Simulation summary

ZrHfSbAs (space group P6₃mc, #186) was studied in MS2 (remark: doubtful: it includes the strain energy of another functional's geometry), where its ΔE relative to the P6̄m2 configuration equals -0.702 meV atom⁻¹.
AuAgNa₂Te₂ (space group Pmmn, #59) was studied in PET-OMat-S (machine-learned potential), where its ΔE relative to the P6̄m2 configuration equals 2.523 meV atom⁻¹.